DFT results

r2SCAN+rVV10 run on TlCrHfSe4 in P2/m finished: energy above the hull (EAH) = 17 meV/atom, cohesion energy = 4.43 eV atom⁻¹, density ρ = 6.57 g/cm³, E_form (SOC) = -1.040 eV atom⁻¹
HSE06 run on GaHfIrRu in F-43m, No. 216 finished: computed band gap = 0.1 eV
r²SCAN run on Ge2IrSr in Cmcm, No. 63 finished: interband contribution to ε2 at 3 eV = 9.3, interband contribution to ε2 at 5 eV = 7.9
r²SCAN run on LiGaSi2O6 in C2/c finished: single-crystal elastic constant C46 = 7.4 GPa